Calculated properties

compound & space group & theory & volume [Å^3/atom] \\
\hline
K2CuN & Pnma & DFT-HSE06 & 21 \\